DFT results

r2SCAN+rVV10 gives the reaction Si-F + NH3 → Si-NH2 + HF of one molecule with one Si-F bond in fluorinated silica glass (SiOF) at 7 at.% F (simulated as Si36F8O68) (at one 1.58 Å bond picked as typical, with the attacked Si bonded to F at 1.58, O at 1.60, O at 1.61 and O at 1.61 Å, and the leaving F to 1 Si, in the product) (remark: the glass is a bond-switching model) a partial charge of the attacked silicon from Bader analysis of 3.23 e and an AIM charge on the nitrogen atom from the reactant molecule of -1.65 e. rev-vdW-DF2//r2SCAN+rVV10 gives bis(ethylbenzene)molybdenum adsorbed on a full inhibitor layer of acetic acid (bound by AcOH + NH2* → C2H3O2* + NH3; 4.3 per nm²), less one molecule per cell, on amorphous Si3N4 with 4.3×10¹⁴ cm⁻² NH2 and 4.3×10¹⁴ cm⁻² NH (1.16 nm² cell) (remark: not checked against measurements; one patch of a glass that a learned potential made; the slab has a lower form) an adsorption energy for molecular (undissociated) adsorption, negative if favourable of -0.90 eV.